Simulation summary

Crystal	Symmetry	Theory	Result
monoclinic Ni6TiZn5	P2/m	r2SCAN meta-GGA	mean Bader atomic volume of titanium 9.2 Å3; mean Bader atomic volume of nickel 12.6 Å3; mean Bader atomic volume of zinc 11.4 Å3
orthorhombic Al2BaGe2	Pnma	r2SCAN meta-GGA	fraction of incident sunlight absorbed by an opaque specimen 52 %; VLT (10 nm film) 14 %; spectral width of the indefinite-permittivity range 0.00 eV; mean ε2 over 800–2500 nm (interband only, no Drude term) 4.2
orthorhombic CuInPd2	Pmmn	r2SCAN meta-GGA	mean ε2 over 800–2500 nm (interband only, no Drude term) 13
tetragonal Br6Ca2FRb3	I4/mmm	r2SCAN+rVV10	energy separation ΔE to the next valence band 0.00 eV